Compound  Symmetry  Case  Theory  Result
tetragonal Ti2Ag  I4/mmm  Cu-for-Ag substitution (CuAg), 1 of 9 replaced  DFT (PBEsol)  substitution energy 0.10 eV
cubic Ti6Ir7Al16  Fm-3m  Ta-for-Ti substitution (TaTi), 1 of 6 replaced  r2SCAN+SOC  substitution energy 0.20 eV
Nb5Au  Cmmm  -  SevenNet-l3i5 (machine-learned potential)  average volume per atom 18.3 Å3/atom
orthorhombic TaRu3Co2Al4  Amm2  -  DFT (PBEsol)  enthalpy of formation -0.60 eV per atom